Calculations on a vanadium-for-Al substitution in aluminium nitride (charge state 0, 2 unpaired spins) with HSE06 (partly with r2SCAN force constants) + T-matrix (remark: not checked against measurements; leaves out scattering by the defect's spin or reorientation) yield a frequency of resonant phonon scattering of 4.8 THz. Calculations on a K-for-Zr substitution in zircon-type ZrSiO4 with DD-RSH-CAM (remark: this charge state isn't settled) yield a shortest K–O separation, defect charge +1 of 2.38 Å, an off-center displacement of K (charge state +1) of 0.34 Å, a shortest K–O separation, defect charge 0 of 2.31 Å, an off-center displacement of K (charge state 0) of 0.23 Å, a shortest K–O separation, defect charge -1 of 2.31 Å and an off-center displacement of K (charge state -1) of 0.21 Å. With DFT-PBEsol, we obtain for a F-for-C substitution in 4H-carborundum (4H polytype, hexagonal C site, charge state -1, F relaxed off-center) (remark: from a small supercell, whose images affect the defect strongly) a smallest eigenvalue of the on-site force-constant matrix of F of 2.9 eV/Å², an intermediate principal on-site spring constant k_mid of fluorine of 5.3 eV/Å² and an on-site spring constant k_max of fluorine in the direction of greatest stiffness of 20.1 eV/Å². With ωB97X-D3(BJ), we obtain for gaseous HfCl3I (name: trichloroiodohafnium) an E_ZPE of 0.117 eV, a harmonic frequency of the softest vibrational mode of 74 1/cm and a highest normal-mode frequency (harmonic) of 405 1/cm. With r2SCAN + defect scattering theory, we obtain for off-center N on the Re site in Re2Al (space group I4/mmm, no. 139) (remark: not checked against measurements) a direction-averaged residual resistivity per atomic percent in the dilute limit of 34.7 μΩ cm per at.%, a Δρ0,a/c in the dilute limit of 28.6 μΩ cm per at.% and a Δρ0,c per at.% in the dilute limit of 46.8 μΩ cm per at.%. Calculations on vacancy-compensated Mg-doped Pca2₁ HfO2, Mg on 3.12% of cation sites and vacancies on 1.56% of O sites ((111) film, biaxial strain ε = +3%, one quasi-random cation arrangement in a Hf31MgO63 cell) with DFT-r2SCAN (remark: not checked against measurements) yield an average low-frequency dielectric constant at constant strain of 27.0, an out-of-plane static dielectric constant at fixed strain of 23.6, a one third of the trace of the optical dielectric tensor of 4.60, a κ along the long axis a (static, fixed strain) of 20.2, a static dielectric constant along b at fixed strain of 29.6 and a static dielectric constant along the polar c axis at fixed strain of 31.4. With r2SCAN+rVV10, we obtain for 4-methylamino-3-penten-2-one adsorbed on bare Cu(111) (undissociated, 1.14 molecules/nm²) a Q_Bader(adsorbate), net of -0.05 e and a change in surface work function due to the adsorbate of -1.56 eV. With RPBE//rev-vdW-DF2, we obtain for the surface dissociation step C2H6(ad) → 2 CH3(ad) on rhodium(211) (remark: the reactant is unbound in this method, so this means little) an ETS − EIS, with the adsorbed reactant as initial state of 1.65 eV. With PBEsol on r2SCAN+rVV10 geometries, we obtain for an m-phase (P21/c) Hf0.5Zr0.5O2(001) capacitor with Mo(110) top and bottom electrodes shorted together (8 cation planes thick, ordered alloy, clamped to the polar phase's lattice, twofold axis a along the polar phase's long axis, bcc Mo strained to fit the film, abrupt single-domain model) (remark: not checked against measurements) an OOP electric field magnitude in the film of 0.2 MV/cm. Calculations on electron-impact cracking of GeF4 gas to GeF3⁺ + F + 2e⁻ with CCSD(T)//ωB97X-D3(BJ) (remark: not checked against measurements) yield a thermochemical threshold at 0 K of 15.46 eV. Calculations on one Ca atom on free-standing monolayer 1H-MoS2 with one Mo vacancy (at its deepest site) with r2SCAN+rVV10 yield a normal distance to the central plane of the 2D layer of 0.00 Å, a Ca Bader charge of 1.35 e, a Ca magnetic moment (Hirshfeld) of 0.09 Bohr magnetons, a net magnetic moment (spin) of 2 Bohr magnetons, a nearest-neighbor Ca–S distance of 2.64 Å and a nearest-neighbor Ca–Mo distance of 3.29 Å. With B2GP-PLYP-D3(BJ)//ωB97X-D3(BJ), we obtain for gaseous BH2(OMe) (name: methoxyborane) (remark: not checked against measurements) an IP_vert of 11.47 eV and an IP_ad of 10.34 eV.